DFT results

At the r²SCAN level, ordered W0.5Mo0.5O3 [Pm, No. 6] (remark: doubtful) shows a CBM effective mass of 0.86 mₑ.